DFT results

Within PW6B95-D3(BJ)//ωB97X-D3(BJ), the gas-phase conversion of Ir(CH2CHCH2)(CO)3 to Ir(SiH3)(CO)3 via silylation by Si2H6 with release of SiH3CH2CHCH2 (remark: not checked against measurements; DFT didn't confirm the whole path; part of the path wasn't followed, so the barrier may be higher) is found to have a singlet TS enthalpy at 298 K with respect to the isolated reactants (step 2 of 2) of 63.0 kJ mol⁻¹.

the reaction TiF* + H* → Ti* + HF* on N/Ti-terminated TiN(100) was studied in rev-vdW-DF2 (remark: this method missed its lab check; a structure isn't fully relaxed; freeing the products takes more than this barrier; a reactant or product has no intact minimum), where its ETS − EIS, with the reactants adsorbed separately as the initial state equals 2.04 eV.

Within CCSD(T) with measured sublimation enthalpies and rev-vdW-DF2's formation energy of the solid, the reaction Ti(N(CH3)2)2Cl2(g) + 3 SiH4(g) → TiSi2(s) + 2 CH3NCH2(g) + SiCl2(g) + 7 H2(g) is found to have a ΔH_298K for the reaction of 3.34 eV.

gaseous MoO2(OiPr) (name: isopropoxodioxomolybdenum) was studied in ωB97X-D3(BJ), where its Hirshfeld charge q(Mo) equals 0.86 e, its partial charge (Hirshfeld) per terminal O on the central Mo equals -0.38 e, its q_Hirshfeld(OiPr) equals -0.10 e, its Hirshfeld spin on Mo equals 0.93, its Hirshfeld atomic spin population of each lone oxygen atom on the central molybdenum equals 0.02 and its spin population on the O-i-Pr fragment from Hirshfeld analysis equals 0.01.

Within PBEsol on rescaled r2SCAN geometries, a free-standing 0.67 nm thick (111) film of Ir [Fm-3m] (3 atomic layers, with 7.8 Cl atoms/nm² adsorbed in an ordered layer on the top face) is found to have a density of states at the Fermi energy per conductor atom of 1.16 states/(eV atom).

Within HSE06 ΔSCF on r2SCAN geometries, a Zn atom (neighbours O at 1.96, 1.99 and 2.01 Å; H at 1.75 Å; nearest metal Zn at 3.23 Å; 1.75 Å from the defect) at an O vacancy holding one H (charge +1; as H on metal; the missing O was bonded to 1 In, 1 Ga and 2 Zn; nearest metals Zn at 1.9 Å, In at 2.0 Å, Ga at 2.9 Å, Zn at 3.5 Å and Zn at 3.6 Å) in amorphous In-Ga-Zn oxide (In:Ga:Zn = 5:1:6) (remark: not checked against measurements; a learned potential made the glass; includes a lasting rearrangement of the glass; without the cell's charged background, about 0.2 eV higher per unit of positive charge) is found to have a ΔEB(Zn 2p) with respect to the pristine-film Zn average of 0.17 eV.

Within HSE, C on O's site next to C on O's site in alpha-quartz SiO2 [P3221] (charge +1, spin 1/2, about C1 symmetry, nucleus: O with 2 Si at 1.57 to 1.64 Å, 2.98 Å from the atom with the most spin) (remark: this charge is never the stable one) is found to have an atomic p spin population ρp (PAW sphere) of 0.026 electrons.

hydrogen interstitial (H_i) in amorphous In-Ga oxide with In:Ga = 2:1 (mean over sites) was studied in HISS + transition-state theory with r2SCAN prefactors (remark: a learned potential made the glass; not checked against measurements; in r2SCAN it would probably ionise first at some sites), where its log10 of the jump rate in Hz at 100 °C, lowest-barrier H hop between metal neighbours, charge state -1 equals 1.9, its log10 of the jump rate in Hz at 250 °C, lowest-barrier H hop between metal neighbours, charge state -1 equals 5.1 and its log10 of the jump rate in Hz at 400 °C, lowest-barrier H hop between metal neighbours, charge state -1 equals 6.9.

NiSi(010) (Pnma, b < a and b < c) with 7.1 H atoms per nm² adsorbed on the clean surface (1.13 nm² cell) was studied in r2SCAN+rVV10 (remark: a rebuilt layer, which a real surface needn't reach; the starting surface has a lower form), where its average Bader charge on added H atoms coordinated to 1 Si equals -0.67 e and its average H-Si distance for added H with 1 bonded Si neighbors equals 1.495 angstrom.

Within LAK on r2SCAN geometries, a Zn atom (bonded to 4 O; 2.86 Å from the defect) at interstitial H (charge +1; as a hydroxyl; nearest metals Ga at 2.3 Å, Ga at 2.7 Å, In at 2.8 Å, Zn at 2.9 Å and In at 3.0 Å) in a-InGaZnO4 cooled at a rate of 3 × 10¹² K/s (remark: such values missed their lab check; a learned potential made the glass; includes a lasting rearrangement of the glass) is found to have a ⁶⁷Zn NMR quadrupolar coupling parameter C_Q of 34.3 MHz.

Within ωB97X-D3(BJ), gaseous ScCl2(NEtMe)⁺ (doublet, rearranged, cation of: dichloro(ethylmethylamido)scandium) is found to have a Hirshfeld charge q(Sc) of 0.69 e, a q_Hirshfeld per Cl atom of -0.17 e, a Hirshfeld spin on Sc of 0.03 and a Hirshfeld spin density on each chlorine atom of 0.01.

The reaction HfCp2Cl2 → Hf(C5H5)2Cl* + Cl* (HfCp2Cl2 = dichlorobis(cyclopentadienyl)hafnium) on amorphous HfO2 with 6.7 OH per nm² (1.19 nm² cell) was studied in rev-vdW-DF2//r2SCAN+rVV10 (remark: not checked against measurements; one patch of a glass that a learned potential made), where its adsorbed-product state energy with respect to the isolated reactants equals -1.10 eV.